LiNbPtZn [F4̄3m, no. 216] | N12 (remark: without LO-TO splitting) | highest-frequency Γ mode without LO–TO splitting 416 cm-1
Ir5Pt [P4/mmm] | MACE-MPA-0 (machine-learned potential) (remark: without LO-TO splitting) | highest-frequency Γ mode without LO–TO splitting 173 cm-1